non-crystalline Ge25Te60S15 (at.%) by r²SCAN with HSE06's shift (remark: a learned potential made the glass) -> refractive index at 1550 nm 3.793
amorphous Ge20Te45S35 by r²SCAN with HSE06's shift (remark: a learned potential made the glass) -> refractive index at 1550 nm 3.290
non-crystalline Ge29As5Te40Se26 (at.%) by r²SCAN with HSE06's shift (remark: a learned potential made the glass) -> refractive index at 1550 nm 3.621
non-crystalline Ag10Ge20Te40Se30 (at.%) by r²SCAN with HSE06's shift (remark: a learned potential made the glass) -> refractive index at 1550 nm 3.860
non-crystalline Ge21Se79 (at.%) by r²SCAN with HSE06's shift (remark: a learned potential made the glass) -> refractive index at 1550 nm 2.452
non-crystalline Ge31Te57Se12 (at.%) by r²SCAN with HSE06's shift (remark: a learned potential made the glass) -> refractive index at 1550 nm 3.980
non-crystalline Ge28Sb8Te64 (at.%) by r²SCAN with HSE06's shift (remark: a learned potential made the glass) -> refractive index at 1550 nm 4.768
non-crystalline Ge25Te30Se45 (at.%) by r²SCAN with HSE06's shift (remark: a learned potential made the glass) -> refractive index at 1550 nm 2.921
amorphous Sb38Ge25Te37 by r²SCAN with HSE06's shift (remark: a learned potential made the glass) -> refractive index at 1550 nm 5.304
amorphous As23Se77 by r²SCAN with HSE06's shift (remark: a learned potential made the glass) -> refractive index at 1550 nm 2.703
non-crystalline Sn11Te44Se45 (at.%) by r²SCAN with HSE06's shift (remark: a learned potential made the glass) -> refractive index at 1550 nm 3.789
amorphous Ga8Te56Se36 by r²SCAN with HSE06's shift (remark: a learned potential made the glass) -> refractive index at 1550 nm 4.147